Calculated properties

When V2Rh5Ge [Cmmm] is calculated with r2SCAN, the volume is 13.7 Å³/atom.
When bixbyite In2O3 [Ia-3, #206] is calculated with HSE06 (on a learned potential's structures, which DFT didn't relax again where its forces were small, with any size correction from that potential's own relaxations, and in HSE06's lattice) (remark: here with no correction for the supercell's size), the migration barrier for interstitial Cu along the easiest path, by HSE06 is 0.27 eV.
We ran r2SCAN on a dilute W solute in Zr4BN3 [Pm-3m] and found that its heat of solution of W is 2.68 eV, its heat of solution of W at saturation is 2.70 eV and its change of volume by one atom of W is -5.9 Å³.
When Mn23B6 [Fm-3m, #225] is calculated with r2SCAN, the elongation of the equilibrium shape is 1, the flatness of the equilibrium shape is 1, the mean surface energy of the equilibrium shape is 2.07 J/m², the formation energy of a 5 nm particle is 0.029 eV per atom, the sphericity of the equilibrium shape is 0.96 and the share of the equilibrium shape on {100} is 0.0 %.
We ran HSE06 on CaMg7V8O16 [P-1, #2] and found that its volume is 9.8 Å³/atom.
We ran r2SCAN on the Zr4MnCu(112) surface [I422, #97] and found that its surface energy is 1.74 J/m2.
We ran r2SCANh on CuInSiTe4 [I-4] and found that its formation energy is -0.29 eV/atom.
When K2SiAs2 [Ibam] is calculated with r2SCAN, the volume is 29.6 Å³/atom.
When La3Al2O7 [I4/mmm, #139] is calculated with r2SCAN, the bulk modulus is 189 GPa.
We ran r2SCAN+rVV10 on the monoclinic FeAsO4(011) surface (atoms: as cut) and found that its semilocal ionisation energy is 6.40 eV and its semilocal electron affinity is 4.23 eV.
When Cs2AgVS4 [Fddd, #70] is calculated with DD-RSH-CAM with spin-orbit coupling, the calculated excess of the least direct gap over the band gap by DD-RSH-CAM is 0.34 eV.
We ran r2SCANh on CdZn26S27 [F-43m, #216] and found that its formation energy is -1.02 eV/atom.
We ran r2SCAN on YNi4As2 [P42/mnm, #136] and found that its net magnetic moment is 0.00 μB/atom.
When the (101) surface of Y2Al3Si4 [Cmce] is calculated with r2SCAN, the work function is 4.03 eV.
When the HoTl(321) surface [Pm-3m, #221] is calculated with r2SCAN, the surface energy is 0.90 J/m2.
When Na3GeTaSi3O12 [Ia-3, #206] is calculated with HSE06, the calculated band gap is 5.36 eV.
When Ti6CrCo5 [Cmmm, #65] is calculated with r2SCAN, the density is 6.60 g/cm³, the energy above competing phases is 20 meV/atom, the cohesive energy is 4.92 eV/atom and the states at Fermi level is 0.48 per eV per atom.
We ran r2SCAN on the NiZr3N3(110) surface [P4/mmm, #123] (without spin polarization) and found that its work function is 2.70 eV.
We ran RPBE on the In3SbTe2(011) surface [Immm, #71] and found that its surface energy is 0.16 J/m2.
When FeRhAl2 [P4/mmm] is calculated with r2SCAN, the density is 6.85 g/cm³, the energy above competing phases is 45 meV/atom, the cohesive energy is 4.98 eV/atom and the states at Fermi level is 0.40 per eV per atom.
We ran r2SCAN on Zr7TaO16 [P1, #1] and found that its net magnetic moment is 0.04 μB/atom.
When the TlSnS3(01-1) surface [P-1, #2] is calculated with r2SCAN, the ionization energy is 5.78 eV.
We ran HSE06 on Ra2Ta2O7 [Cmcm] and found that its volume is 15.3 Å³/atom.
We ran r2SCAN+rVV10 on the (001) surface of CaGa(HPO4)(PO4)·2H2O [P21] (another cut) (remark: perhaps lowered by a distortion) and found that its surface energy is 0.63 J/m2.